First-principles data

[r2SCAN + T-matrix and Boltzmann transport] ZnSe, substitutional fluorine on the selenium site, defect charge +1, F in a relaxed off-site position, scattering by free carriers excluded, 1e20 defects per cm³ (remark: this method missed its lab check on dopants that give free carriers; the defect's scattering is probably a little low; rough, as a distortion around the defect is nearly unstable): mean phonon-defect scattering rate from the force-constant change alone (0.5 THz) = 0.73 ns⁻¹, mean phonon-defect scattering rate from the force-constant change alone (1 THz) = 88 ns⁻¹, mean phonon-defect scattering rate from the force-constant change alone (1.5 THz) = 75 ns⁻¹, mean phonon-defect scattering rate from the force-constant change alone (2 THz) = 54 ns⁻¹, mean phonon-defect scattering rate from the force-constant change alone (3 THz) = 59 ns⁻¹
[CCSD(T)//ωB97X-D3(BJ)] gaseous MgCp(NHMe), name: (cyclopentadienyl)(methylamido)magnesium (remark: not checked against measurements; the ion is at best metastable): adiabatic electron affinity = 0.03 eV, anion vertical detachment energy = 0.61 eV
[rev-vdW-DF2] F penetration TS at CoSi2(110) (Co/Si-terminated), F overlayer of areal density 4.9 nm⁻² (4 atoms per cell), most weakly held atom between its optimal sites on the surface and no more than 2.15 Å beneath it, remainder left adsorbed: vibrational frequency of F in the fixed host (lower of two modes across the path) = 135 cm⁻¹, vibrational frequency of F in the fixed host (higher of two modes across the path) = 328 cm⁻¹
[r2SCAN+rVV10] clean Si(001)-(2×1) surface, gain peak (mostly the antisymmetric stretch of H bonded to Si and Sn) in the infrared difference spectrum (after less before, reacting groups only, field normal to the surface, 20 cm-1 line width) of the step SnH4(g) → SnH3* + H* (at neighbouring atoms of two dimers in one row (bare Si and bare Ge)), supercell cross-section 2.4 nm² (remark: not checked against measurements; the product may have lower forms): infrared intensity gained (per cell, as that of one line of the same height) = 94 km/mol